crystal; space group; system; method; result
MgV2O6; C2/m; (0 1 0)-oriented surface, 6.9 Å thick; DFT (PBE); electron affinity χ 4.68 eV
TiSiO4; Cmmm; -; MACE-MPA-0+D3(BJ) (machine-learned potential); average volume per atom 9.1 A^3/atom
Ti2CrN3; C2/m; -; PET-OMat-S (machine-learned potential); average volume per atom 9.3 A^3/atom
ZnInAlS4; R3m; (11-20)-oriented surface, 9.9 Å thick; PET-MAD-S 1.6 (machine-learned potential); surface formation energy 0.47 J/m^2